DFT results

compound  symmetry  system  theory  remark  result
Be4FeSi  F-43m  -  DD-RSH-CAM  -  calculated widest gap near the Fermi level 1.111 eV; calculated gap between filled and empty levels 1.111 eV
Ni4Ga3Ge (nickel gallium germanide)  #146  neutral N at an interstitial site, 32-atom cell  r2SCAN+SOC  -  density of states within about 0.4 eV of the Fermi level 0.313 states/eV per atom
V3GaC (vanadium gallium carbide)  #63  -  HSE12  -  calculated band gap 0.0 eV
LaPtAuSi2 (lanthanum platinum gold silicide)  #129  -  PBEsol  without LO-TO splitting  top optical phonon 357 cm-1
Zr-Pt-Ga-Bi compound Zr2Pt2GaBi  #122  -  HSE06  -  calculated smallest direct gap 1.259 eV; hole mass (harmonic mean over directions) 0.441 m_e
Ba8Mg  I4/mmm  -  AM05  doubtful: it includes the strain energy of another functional's geometry  energy of formation 0.1 eV/atom
Ca-Pd-Bi compound CaPd3Bi  #74  neutral Pd antisite on the Bi site, 30-atom cell  PBEsol  -  density of states within about 0.4 eV of the Fermi level 0.539 states/eV per atom
V-Pt compound V2Pt  #139  (0 0 1) surface, 11.8 Å film  PBEsol  -  surface energy 3.5 J/m2
Ac2Cd2AsPO2  Imma  -  r2SCAN  -  calculated band gap 1.6 eV
FeCo4Ge  C2/m  (110) surface, 12.6 Å film  r2SCAN  -  net moment 1.6 μB/atom
Pd3Se (palladium selenide)  #63  (1 0 0) surface, 11.5 Å film  r2SCAN+SOC  doubtful: it includes the strain energy of another functional's geometry  surface energy 1.4 J/m2
Ba-Sr-Ca compound BaSr2Ca4  #156  -  HISS  -  calculated band gap 0.0 eV
YRu2GeC  #63  neutral C self-interstitial, 30-atom cell  AM05  -  density of states within about 0.4 eV of the Fermi level 0.499 states/eV per atom
WMoSSe3  Pmc21  -  r2SCAN  -  mean electron mass 0.74 m_e
Ti3TaGa2C2  P3m1  (11-20) surface, 4.6 Å film  HSE06  -  calculated band gap 0.0 eV
RhAgTe4 (rhodium silver telluride)  #10  neutral Te vacancy (3-fold site), 24-atom cell, from the pure elements  r2SCAN+D3(BJ)-ATM  doubtful: it includes the strain energy of another functional's geometry  defect formation energy 1.6 eV
Ba2Pd6SiAs  #166  (11-20) surface, 10.0 Å film  PBEsol  -  surface energy 1.0 J/m2
Ta2InSe2S2  #44  (1 0 0) surface, 6.8 Å film  r2SCAN  -  ionization energy 4.5 eV
Cd3ZnS3Te  #1  neutral Te vacancy (next to 2 Cd and 2 Zn), 32-atom cell  evGW0@r2SCAN  -  calculated widest gap near the Fermi level 2.108 eV; calculated gap between filled and empty levels 2.108 eV
RaS2 (radium sulfide)  #15  (0 1 0) surface, 7.2 Å film  PBEsol  -  mean distance to the nearest neighbour 2.432 Å; distance between the film's outermost nuclei 5.554 Å; shortest distance between two atoms 2.073 Å
calcium peroxide  #71  (0 0 1) surface, 9.1 Å film  SCAN+rVV10  doubtful: it includes the strain energy of another functional's geometry  surface energy 0.9 J/m2
CuGaW2O8 (copper gallium tungsten oxide)  #15  -  vdW-DF-cx  -  calculated widest gap near the Fermi level 0.820 eV; calculated gap between filled and empty levels 0.820 eV
Ti-Ta-Co-Al compound TiTaCo2Al4  #99  -  r2SCAN+rVV10  -  density of states within about 0.4 eV of the Fermi level 0.615 states/eV per atom
palladium diarsenide  #205  -  PBEsol  -  density of states within about 0.4 eV of the Fermi level 0.253 states/eV per atom